amorphous Ga-Zn oxide (Ga:Zn = 1:5), Zn atom (bonded to 3 O and 1 H; to 4 O without the defect; 1.88 Å from the defect) at an O vacancy holding two H (charge 0; as two H on metals; the missing O was bonded to 1 Ga and 3 Zn; nearest metals Zn at 1.6 Å, Ga at 2.0 Å, Zn at 2.2 Å, Zn at 2.3 Å and Ga at 3.3 Å) by r2SCAN meta-GGA (remark: not checked against measurements; a learned potential made the glass; with the core hole its sign may differ) -> initial-state Zn 1s binding-energy shift (relative to its element's mean in the defect-free film) 0.31 eV, initial-state Zn 1s binding-energy shift (relative to the same atom without the defect) 0.54 eV
amorphous oxide of In and Zn in the atomic ratio 1:5, Zn atom (with a share of the trapped electrons; neighbours O at 1.94, 1.95 and 2.07 Å; nearest metal Zn at 2.42 Å; 4.34 Å from the defect) at interstitial H (charge -1; as a hydroxyl; nearest metals Zn at 2.4 Å, Zn at 2.4 Å, In at 2.6 Å, Zn at 2.7 Å and In at 2.9 Å) by r2SCAN meta-GGA (remark: not checked against measurements; a learned potential made the glass; it may ionize in a larger cell; metals trap two of the electrons, and in HSE06 such forms are almost never as stable as charge +1; without the cell's charged background, about 0.2 eV higher per unit of positive charge; with the core hole its sign may differ) -> initial-state Zn 1s binding-energy shift (relative to its element's mean in the defect-free film) 0.58 eV, initial-state Zn 1s binding-energy shift (relative to the same atom without the defect) 0.45 eV